We ran r²SCAN+rVV10 on a C atom (in C13H17HfO; bonded to H, 2 C and Hf, and to Ru of the surface; one of 2 alike) of reacted Hf(MeCp)2Me(OMe) (split into C13H17HfO (on Ru) and CH3 (on Ru)) on bare Ru(0001) (coverage 0.63 per nm²) (remark: other products may be lower) and found that its bond length C-H is 1.13 Å, its shortest bond length C-C is 1.43 Å, its longest bond length C-C is 1.44 Å, its bond length C-Hf is 2.49 Å, its bond length C-Ru (to the surface) is 2.42 Å and its height above the adsorbate-free surface's top heavy atom is 2.5 Å.
We ran r²SCAN+rVV10 on a C atom (in a molecule with no bond to the surface; bonded to 3 H and Si; one of 3 alike) of intact adsorbed SiMe3(NEt2) on α-cristobalite SiO₂(101) surface with 4.9 single silanol groups per nm² (adsorbed at a surface density of 0.61 × 10¹⁴ per cm²) and found that its bond length C-H is 1.09 Å, its bond length C-Si is 1.87 Å and its height above the adsorbate-free surface's top heavy atom is 1.7 Å.
When a C atom (bonded to 3 H and In; one of 2 alike) of intact adsorbed InMe3 on clean (001)-oriented C54 TiSi₂ surface (adsorbed at a surface density of 0.64 × 10¹⁴ per cm²) is calculated with r²SCAN+rVV10 (remark: the thin slab distorts; the surface is metastable, as it has a lower form; at best metastable, as a reacted form is lower), the bond length C-H is 1.09 Å, the bond length C-In is 2.19 Å and the height above the adsorbate-free surface's top heavy atom is 3.5 Å.
When a C atom (bonded to 3 H and C) of intact adsorbed EtOH on bare Al(111) surface (adsorbed at a surface density of 0.91 × 10¹⁴ per cm²) is calculated with r²SCAN+rVV10, the bond length C-H is 1.09 Å, the bond length C-C is 1.51 Å and the height above the adsorbate-free surface's top heavy atom is 3.8 Å.
We ran r²SCAN+rVV10 on a C atom (in C4H10O3P; bonded to 2 H, C and P) of reacted BuPO3H2 (split into C4H10O3P (on Hf) and H (on O)) on hydroxylated monoclinic HfO₂(1̄11) surface (2.3 terminal OH/nm², 2.3 bridging OH/nm²) (adsorbed at a surface density of 0.76 × 10¹⁴ per cm²) (remark: other products may be lower) and found that its bond length C-H is 1.09 Å, its bond length C-C is 1.53 Å, its bond length C-P is 1.79 Å and its height above the adsorbate-free surface's top heavy atom is 2.5 Å.
When a C atom (bonded to H and 2 C, and to 2 Ir of the surface) of intact adsorbed RuCp2 on bare Ir(111) surface (adsorbed at a surface density of 0.98 × 10¹⁴ per cm²) is calculated with r²SCAN+rVV10 (remark: partly dissociated, with a bond stretched by over 18%; at best metastable, as a reacted form is lower), the bond length C-H is 1.15 Å, the shortest bond length C-C is 1.48 Å, the longest bond length C-C is 1.51 Å, the shortest bond length C-Ir (to the surface) is 2.21 Å, the longest bond length C-Ir (to the surface) is 2.38 Å and the height above the adsorbate-free surface's top heavy atom is 1.9 Å.
When a C atom (bonded to 3 H and C; one of 3 alike) of intact adsorbed NEt3 on bare Mo(110) surface (adsorbed at a surface density of 0.89 × 10¹⁴ per cm²) is calculated with r²SCAN+rVV10, the bond length C-H is 1.09 Å, the bond length C-C is 1.52 Å and the height above the adsorbate-free surface's top heavy atom is 4.3 Å.
We ran r²SCAN+rVV10 on a C atom (in CH3; bonded to 3 H, and to Ga of the surface) of reacted GaMe3 (split into C2H6Ga (on O) and CH3 (on Ga)) on bare, unpassivated amorphous InGaZnO₄ (adsorbed at a surface density of 0.86 × 10¹⁴ per cm²) (remark: one small patch, and a learned potential made the glass; other products may be lower) and found that its bond length C-H is 1.09 Å, its bond length C-Ga (to the surface) is 1.96 Å and its height above the adsorbate-free surface's top heavy atom is -0.5 Å.
When a C atom (in C3H8AlO2; bonded to 3 H and C; one of 2 alike) of the adsorbed product of the step O-AlMe(OiPr)* + H2O → O-Al(OH)(OiPr)* + CH4 (earlier: AlMe2(OiPr) monomer binds at O-H and loses Me as CH4) on hydroxylated α-Al2O3(0001), with 15.3 bridging OH per nm² (coverage 0.73 per nm²) is calculated with r²SCAN+rVV10 (remark: the product may have lower forms), the bond length C-H is 1.09 Å, the bond length C-C is 1.53 Å and the height above the adsorbate-free surface's top heavy atom is 3.3 Å.
When a C atom (in C5H13AlO; bonded to 3 H and C; one of 2 alike) of reacted AlMe2(OiPr) (inserted into a surface Ge-Si bond) on H-terminated Si₀.₅Ge₀.₅(100)-(2×1) (one H per dimer atom) (adsorbed at a surface density of 0.82 × 10¹⁴ per cm²) is calculated with r²SCAN+rVV10 (remark: one random arrangement of the alloy; other products may be lower), the bond length C-H is 1.09 Å, the bond length C-C is 1.51 Å and the height above the adsorbate-free surface's top heavy atom is 2.8 Å.
We ran r²SCAN+rVV10 on a C atom (bonded to 3 H and C) of intact adsorbed EtSH on bare (010) surface of NiSi (space group Pnma, b < a and b < c) (adsorbed at a surface density of 0.89 × 10¹⁴ per cm²) (remark: the thin slab distorts; the surface is metastable, as it has a lower form; at best metastable, as a reacted form is lower) and found that its bond length C-H is 1.09 Å, its bond length C-C is 1.51 Å and its height above the adsorbate-free surface's top heavy atom is 3.5 Å.
We ran r²SCAN+rVV10 on a C atom (bonded to 3 H and C; one of 2 alike) of intact adsorbed acetylacetone (enol) on clean Ge(100)-p(2×2) surface with asymmetric dimers (adsorbed at a surface density of 0.78 × 10¹⁴ per cm²) and found that its bond length C-H is 1.09 Å, its bond length C-C is 1.49 Å and its height above the adsorbate-free surface's top heavy atom is 2.8 Å.
We ran r²SCAN+rVV10 on a C atom (bonded to 3 H and Ga) of intact adsorbed GaMe on bare Cu(111) surface (adsorbed at a surface density of 1.14 × 10¹⁴ per cm²) and found that its bond length C-H is 1.09 Å, its bond length C-Ga is 1.94 Å and its height above the adsorbate-free surface's top heavy atom is 3.8 Å.
When a C atom (bonded to H and 2 C; one of 3 alike) of intact adsorbed Pt(MeCp)Me3 on bare TiN(100) (coverage 0.86 per nm²) is calculated with r²SCAN+rVV10 (remark: partly dissociated, with a bond stretched by over 18%), the bond length C-H is 1.09 Å, the shortest bond length C-C is 1.37 Å, the longest bond length C-C is 1.45 Å and the height above the adsorbate-free surface's top heavy atom is 2.8 Å.
When a C atom (in C5H9O2; bonded to H and 2 C) of reacted acetylacetone (enol) (turned into C5H9O2 (with H from the slab, on Si)) on H/Si(111) (1 ML, one H on each top Si) (adsorbed at a surface density of 0.87 × 10¹⁴ per cm²) is calculated with r²SCAN+rVV10 (remark: other products may be lower), the bond length C-H is 1.08 Å, the shortest bond length C-C is 1.34 Å, the longest bond length C-C is 1.50 Å and the height above the adsorbate-free surface's top heavy atom is 3.3 Å.
When a C atom (bonded to 3 H and N) of intact adsorbed MeNH2 on Si-terminated bare CoSi₂(111) surface (outermost trilayer Si-Co-Si) (adsorbed at a surface density of 0.91 × 10¹⁴ per cm²) is calculated with r²SCAN+rVV10, the bond length C-H is 1.09 Å, the bond length C-N is 1.49 Å and the height above the adsorbate-free surface's top heavy atom is 2.7 Å.
We ran r²SCAN+rVV10 on a C atom (bonded to H and 2 C, and to Rh of the surface) of intact adsorbed hexafluoroacetylacetone (enol) on bare Rh(111) surface (adsorbed at a surface density of 1.01 × 10¹⁴ per cm²) and found that its bond length C-H is 1.09 Å, its shortest bond length C-C is 1.44 Å, its longest bond length C-C is 1.47 Å, its bond length C-Rh (to the surface) is 2.17 Å and its height above the adsorbate-free surface's top heavy atom is 2.1 Å.
We ran r²SCAN+rVV10 on a C atom (bonded to H and 2 C; C-C 1.39 Å; the lower in binding energy of 2 such) of gaseous benzenethiol (PhSH) (free molecule) and found that its bond length C-H is 1.08 Å.
We ran HSE06 at r²SCAN's lattice on interstitial C next to interstitial H in 4H-SiC (P63mc) (4H polytype, charge -1, C1 symmetry) (remark: further local modes may be missing) and found that its bond length C-H (at the defect) is 1.090 Å.
When a C atom (bonded to 3 H and C; one of 4 alike) of intact adsorbed Hf(NEtMe)4 on bare monoclinic ZrO2(-111) (coverage 0.75 per nm²) is calculated with r²SCAN+rVV10, the bond length C-H is 1.09 Å, the bond length C-C is 1.53 Å and the height above the adsorbate-free surface's top heavy atom is 5.0 Å.
We ran r²SCAN+rVV10 on a C atom (bonded to H and 2 C, and to Si of the surface; C-C 1.55 to 1.57 Å, C-surface Si 1.84 Å) of intact adsorbed aniline on bare β-Si3N4(0001) (coverage 0.67 per nm²) (remark: the surface is metastable, as it has a lower form) and found that its bond length C-H is 1.09 Å and its height above the adsorbate-free surface's top heavy atom is 1.2 Å.